Computed values

According to r2SCAN, Mg2CoIr5B2 (space group P4/mbm) has a D_calc of 14.16 g cm⁻³, a decomposition energy ΔEd (compound minus competing phases) of -34 meV/atom, an E_coh of 6.05 eV atom⁻¹ and a total DOS at the Fermi energy of 0.35 per eV per atom.
At the r2SCAN+rVV10 level, orthorhombic Cu2LaSb2 (space group #63) shows a D_calc of 7.66 g cm⁻³, a decomposition energy ΔEd (compound minus competing phases) of 54 meV/atom, an E_coh of 4.24 eV atom⁻¹ and a total DOS at the Fermi energy of 0.25 per eV per atom.
At the r2SCAN level, orthorhombic BNi4Si (space group #62) shows a D_calc of 7.81 g cm⁻³, a decomposition energy ΔEd (compound minus competing phases) of 24 meV/atom, an E_coh of 5.31 eV atom⁻¹ and a total DOS at the Fermi energy of 0.49 per eV per atom.
At the r2SCAN+rVV10 level, TlLaTe2 (space group R-3m) shows a D_calc of 6.65 g cm⁻³, a decomposition energy ΔEd (compound minus competing phases) of -2 meV/atom and an E_coh of 4.22 eV atom⁻¹.
According to r2SCAN+rVV10, tetragonal Se2SrZn (space group #115) has a D_calc of 4.23 g cm⁻³, a decomposition energy ΔEd (compound minus competing phases) of 327 meV/atom and an E_coh of 3.54 eV atom⁻¹.
According to r2SCAN, Mg6RhAg5 (space group Immm) has a D_calc of 6.26 g cm⁻³, a decomposition energy ΔEd (compound minus competing phases) of 10 meV/atom, an E_coh of 2.76 eV atom⁻¹ and a total DOS at the Fermi energy of 0.31 per eV per atom.
At the r2SCAN+rVV10 level, kesterite Ag2SnTe4Zn shows a D_calc of 5.98 g cm⁻³, a decomposition energy ΔEd (compound minus competing phases) of 18 meV/atom and an E_coh of 2.92 eV atom⁻¹.
At the r2SCAN level, orthorhombic BaO4Sm2 (space group #62) shows a D_calc of 7.17 g cm⁻³ and a decomposition energy ΔEd (compound minus competing phases) of -27 meV/atom.
According to r2SCAN, monoclinic bismuth tetroxide (space group #15) has a D_calc of 9.34 g cm⁻³, a decomposition energy ΔEd (compound minus competing phases) of -1 meV/atom and an E_coh of 3.75 eV atom⁻¹.
At the r2SCAN level, rhombohedral In2MgN2 (space group #166) shows a D_calc of 6.43 g cm⁻³, a decomposition energy ΔEd (compound minus competing phases) of 12 meV/atom and an E_coh of 3.57 eV atom⁻¹.
According to r2SCAN, tetragonal Al2MnSi (space group #102) has a D_calc of 3.85 g cm⁻³, a decomposition energy ΔEd (compound minus competing phases) of 132 meV/atom and an E_coh of 3.88 eV atom⁻¹.
At the r2SCAN+rVV10 level, AgCdInSe3 (space group Cm) shows a D_calc of 5.67 g cm⁻³, a decomposition energy ΔEd (compound minus competing phases) of 14 meV/atom and an E_coh of 3.10 eV atom⁻¹.
According to r2SCAN, MoAlGe (space group Fdd2) has a D_calc of 7.25 g cm⁻³, a decomposition energy ΔEd (compound minus competing phases) of 9 meV/atom, an E_coh of 4.62 eV atom⁻¹ and a total DOS at the Fermi energy of 0.58 per eV per atom.
At the r2SCAN level, tetragonal InRuSc2 (space group #123) shows a D_calc of 6.57 g cm⁻³, a decomposition energy ΔEd (compound minus competing phases) of -30 meV/atom, an E_coh of 4.84 eV atom⁻¹ and a total DOS at the Fermi energy of 0.31 per eV per atom.
According to r2SCAN, orthorhombic B2W3 (space group #65) has a D_calc of 16.59 g cm⁻³, a decomposition energy ΔEd (compound minus competing phases) of 23 meV/atom, an E_coh of 7.55 eV atom⁻¹ and a total DOS at the Fermi energy of 0.38 per eV per atom.
According to r2SCAN, monoclinic HgO4Y2 (space group #12) has a D_calc of 7.08 g cm⁻³, a decomposition energy ΔEd (compound minus competing phases) of -16 meV/atom and an E_coh of 5.76 eV atom⁻¹.
According to r2SCAN, Na3AlP2 (space group Ibam) has a D_calc of 1.96 g cm⁻³, a decomposition energy ΔEd (compound minus competing phases) of -67 meV/atom and an E_coh of 2.92 eV atom⁻¹. Experiment gives it a density of 1.94 g/cm³ (orthorhombic, calculated from X-ray cell).
According to r2SCAN, orthorhombic CoNi2Ti (space group #38) has a D_calc of 8.13 g cm⁻³, a decomposition energy ΔEd (compound minus competing phases) of 33 meV/atom, an E_coh of 5.02 eV atom⁻¹ and a total DOS at the Fermi energy of 0.40 per eV per atom.
At the r2SCAN level, tetragonal CoGa5Sc (space group #123) shows a D_calc of 6.81 g cm⁻³, a decomposition energy ΔEd (compound minus competing phases) of -22 meV/atom, an E_coh of 3.71 eV atom⁻¹ and a total DOS at the Fermi energy of 0.29 per eV per atom.
At the r2SCAN level, monoclinic As6CrFe2 (space group #10) shows a D_calc of 7.06 g cm⁻³, a decomposition energy ΔEd (compound minus competing phases) of 20 meV/atom, an E_coh of 3.50 eV atom⁻¹ and a total DOS at the Fermi energy of 0.27 per eV per atom.
According to r2SCAN, HfTi3N4 (space group Pm-3m) has a D_calc of 7.76 g cm⁻³, a decomposition energy ΔEd (compound minus competing phases) of 38 meV/atom, an E_coh of 6.86 eV atom⁻¹ and a total DOS at the Fermi energy of 0.41 per eV per atom.
According to r2SCAN, orthorhombic Pd2Si3Y3 (space group #63) has a D_calc of 5.96 g cm⁻³, a decomposition energy ΔEd (compound minus competing phases) of 4 meV/atom, an E_coh of 5.33 eV atom⁻¹ and a total DOS at the Fermi energy of 0.30 per eV per atom.
According to r2SCAN, tetragonal La3N6V2 (space group #139) has a D_calc of 6.58 g cm⁻³, a decomposition energy ΔEd (compound minus competing phases) of -140 meV/atom, an E_coh of 6.07 eV atom⁻¹ and a total DOS at the Fermi energy of 0.25 per eV per atom.
At the r2SCAN level, monoclinic CdTe3Zn2 (space group #9) shows a D_calc of 5.66 g cm⁻³, a decomposition energy ΔEd (compound minus competing phases) of 6 meV/atom and an E_coh of 2.36 eV atom⁻¹.